DFT results

With r2SCAN+rVV10 shifted to the HSE06 gap, we obtain for hexagonal K₃Bi (P6₃/mmc, no. 194) a refractive index at long wavelengths of 2.81, an electronic permittivity of 7.89, a refractive index at 589 nm of 2.90, a birefringence at long wavelengths of 0.193, a birefringence at 589 nm of 0.392 and an onset of direct absorption at 1 per μm of 0.62 eV. With r2SCAN+rVV10, we obtain for monoclinic YSbAt₆ (C2, no. 5) an electrons per atom (filled shells, At 6p) of 5.2 and a band centre from the valence band top (filled shells, At 6p) of -1.64 eV. With HSE06, we obtain for monoclinic K₃USn₂Te₆ (C2/m, no. 12) (remark: HSE06's gap comes out well under the semilocal one, so its electrons may have settled in another state) a computed band gap of 0.00 eV. With r²SCAN, we obtain for orthorhombic Ho₃Ru₂Ge₃ (Cmcm, no. 63) (remark: metallic, and in good metals electrons carry most of the heat) a bulk over shear modulus of 1.81, a longitudinal sound speed of 4.51 km/s, a transverse sound speed of 2.54 km/s, a mean sound speed of 2.83 km/s, a Debye temperature of 312 K and a minimum lattice thermal conductivity of 0.73 W/(m K). Calculations on rhombohedral Tl₄Sc₃USe₈ (R3̄m, no. 166) with r2SCAN+rVV10 yield a largest spin moment within a sphere of 2.49 μB. With r²SCAN, we obtain for FeRh6Zn (P4/mmm) a mean Bader basin volume (Fe) of 9.8 Å³, a mean Bader basin volume (Rh) of 14.7 Å³ and a mean Bader basin volume (Zn) of 10.3 Å³. With r2SCAN+U, we obtain for Cs2KCeF6 (Fm-3m) a magnetisation of 0.052 T. With r²SCAN, we obtain for Ag3GaAl6 (P-3m1) a resistivity times mean free path along worst axis of 13.3 ×10⁻¹⁶ Ω m². Calculations on monoclinic C₆H₄ClIO₂S (P2₁/c, no. 14) with r2SCAN+rVV10 yield an energy above hull of 312 meV/atom, a cohesive energy of 4.66 eV/atom, a density of 2.44 g/cm³ and a formation energy with spin-orbit coupling of -0.188 eV/atom. Calculations on monoclinic Ir₃Te₄Se₂ (C2/m, no. 12) with r²SCAN yield a field gradient Vzz (Se) of 12.5 ×10²¹ V/m² and a field gradient's asymmetry (Se) of 0.49. Calculations on monoclinic TiTa (P2₁/m, no. 11) with r²SCAN yield a magnetisation of 0.011 T and a spin polarisation at Fermi level of 4 %. Calculations on monoclinic RbRuF₅ (C2/c, no. 15) with r²SCAN yield a net moment of 0.00 μB per atom. Calculations on tetragonal Ti₂Mn₂RhIrSi₂ (P4̄m2, no. 115) with r²SCAN yield a net moment of 0.00 μB per atom. With r²SCAN, we obtain for Ag3In2Ga5 (C2/c) a states at the Fermi level per eV per atom of its element (Ag 4d) of 0.063, a states at the Fermi level per eV per atom of its element (In 5s) of 0.14, a states at the Fermi level per eV per atom of its element (In 5p) of 0.27, a states at the Fermi level per eV per atom of its element (Ga 4s) of 0.073 and a states at the Fermi level per eV per atom of its element (Ga 4p) of 0.33. Calculations on triclinic Ni₇Pt₅ (P1, no. 1) with r²SCAN yield a mean Bader basin volume (Ni) of 10.5 Å³. With r²SCAN, we obtain for monoclinic ZrGa₂Al₃ (C2/c, no. 15) an absorption of a small sphere in water (400 to 700 nm) of 8.3 μm²/μm³ and an absorption of a small sphere in water (700 to 1350 nm) of 3.3 μm²/μm³. Calculations on monoclinic Ca₄CuAg (C2/c, no. 15) with r²SCAN yield an absorption of a small sphere in water (400 to 700 nm) of 61 μm²/μm³ and an absorption of a small sphere in water (700 to 1350 nm) of 5.1 μm²/μm³. Calculations on trigonal Ca₃Ag₂Zn₂Sb₄ (P3̄m1, no. 164) with r2SCAN+rVV10 yield a plasma frequency of 1.28 eV, a rms Fermi velocity of 5.38 ×10⁵ m/s, a resistivity times mean free path of 188 ×10⁻¹⁶ Ω m², a lowest plasma frequency of 0.23 eV, a highest plasma frequency of 1.56 eV and a resistivity times mean free path along best axis of 128 ×10⁻¹⁶ Ω m². Calculations on tetragonal MnGe₄Se₅ (I4, no. 79) with r²SCAN yield an energy of formation of -0.29 eV per atom. Calculations on CaMnO2 (P4/mmm) with HSE06 yield a sizes of the largest moments within atomic spheres (Mn) of 4.34 μB. With r²SCAN, we obtain for CuAu2F6 (C2/c) a mean electron mass of 5.40 electron masses. Calculations on Ni6PtSb (Fm-3m) with r2SCAN with spin–orbit coupling yield an orbital moments (spins along a, Ni) of 0.029 μB and an orbital moments (spins along a, Pt) of 0.077 μB. Calculations on cubic LaScZnAl (F4̄3m, no. 216) with r²SCAN yield a states at the Fermi level per eV per atom of its element (La 5d) of 0.83, a states at the Fermi level per eV per atom of its element (La 4f) of 0.11, a states at the Fermi level per eV per atom of its element (Sc 3d) of 1.24, a states at the Fermi level per eV per atom of its element (Zn 3d) of 0.013 and a states at the Fermi level per eV per atom of its element (Al 3p) of 0.17. With HSE06, we obtain for orthorhombic SnIrO₄ (Cmmm, no. 65) a computed band gap of 1.00 eV. Calculations on monoclinic Rb₂UBr₄F₂ (C2/m, no. 12) with r2SCAN+U yield a hole mass (along b) of 2.9 m_e, a hole mass (at 17° from the normal to the ab plane) of 5.1 m_e and a hole mass (at 17° from a) of 9.2 m_e. With r²SCAN, we obtain for hexagonal Gd₂Be₂GeSi (P6̄m2, no. 187) a resistivity times mean free path along worst axis of 32.6 ×10⁻¹⁶ Ω m² and a spin polarisation of current of 44 %. With r²SCAN, we obtain for orthorhombic Au₂AgAl (Imm2, no. 44) a resistivity times mean free path along worst axis of 17.1 ×10⁻¹⁶ Ω m². With r²SCAN, we obtain for monoclinic Cs₂Au₂Cd₃ (C2/m, no. 12) a mean Bader basin volume (Cs) of 40.1 Å³, a mean Bader basin volume (Au) of 31.0 Å³ and a mean Bader basin volume (Cd) of 28.4 Å³. With r²SCAN, we obtain for tetragonal ScFeCoB₂ (I4̄m2, no. 119) a states at the Fermi level of 0.38 per eV per atom. Calculations on orthorhombic Ba₃Al₂Ge₃ (Cmcm, no. 63) with HSE06 yield a computed band gap of 0.00 eV. Calculations on tetragonal V(CO₃)₂ (I4̄2d, no. 122) with r2SCAN+U yield a computed band gap of 0.91 eV. Calculations on monoclinic NpCl₃F (C2/m, no. 12) with HSE06 yield a computed band gap of 3.05 eV.